compound, space group, case, functional, result
BaCuScSe₃, Cmcm, "Ba 3d core level, reference: barium, in space group 229", r2SCAN, EB referred to the valence-band maximum (VBM) 780.26 eV; binding energy shift ΔEB -0.24 eV; initial-state component of the XPS chemical shift -1.42 eV; relaxation contribution to the binding energy shift 1.18 eV
spinel Mg₂GeO₄, -, O 1s core level, HSE06, EB referred to the valence-band maximum (VBM) 526.95 eV
cubic Y2O3, Ia-3, "Y 3d core level, reference: yttrium, in space group 194", r2SCAN, EB referred to the valence-band maximum (VBM) 154.54 eV; binding energy shift ΔEB -1.26 eV; initial-state component of the XPS chemical shift -3.72 eV; relaxation contribution to the binding energy shift 2.46 eV
B20 RuGe, P213, "Ge 3d core level, reference: germanium, in space group 227", r2SCAN, EB referred to the valence-band maximum (VBM) 29.06 eV; binding energy shift ΔEB -0.30 eV; initial-state component of the XPS chemical shift -0.06 eV; relaxation contribution to the binding energy shift -0.24 eV
chalcopyrite CuBSe2, I-42d, Se 3d5/2 core level, HSE06, EB referred to the valence-band maximum (VBM) 54.04 eV
YAlO3, Pnma, Al 2p3/2 core level, HSE06, EB referred to the valence-band maximum (VBM) 70.72 eV
NZP-type SrZr₄(PO₄)₆, -, O 1s core level, HSE06, EB referred to the valence-band maximum (VBM) 527.49 eV
ordered In₁.₅Ga₀.₅O₃, Ia3̄, "O 1s core level, reference: IrO2, in space group 136", r2SCAN, EB referred to the valence-band maximum (VBM) 528.02 eV; binding energy shift ΔEB -1.98 eV; initial-state component of the XPS chemical shift -3.35 eV; relaxation contribution to the binding energy shift 1.37 eV